Computed values

Nb substituting for W in a sheet of WMoSSe3 (1 in 6) was studied in HSE06 hybrid DFT, where its theoretical E<sub>LUMO</sub> − E<sub>HOMO</sub> equals 0.000 eV.
The Hg<sub>Al</sub> defect in RuAl<sub>2</sub> (space group I4/mmm) (25% Hg doping) was studied in HSE06 hybrid DFT, where its theoretical E<sub>LUMO</sub> − E<sub>HOMO</sub> equals 0.000 eV.
Within DFT-LDA, Ta<sub>2</sub>Nb<sub>2</sub>As<sub>5</sub>P<sub>3</sub> (space group Cm) is found to have a theoretical E<sub>LUMO</sub> − E<sub>HOMO</sub> of 0.000 eV.
Cd<sub>7</sub>HgSe<sub>8</sub> (space group P3m1) was studied in DFT-LDA, where its theoretical E<sub>LUMO</sub> − E<sub>HOMO</sub> equals 0.165 eV.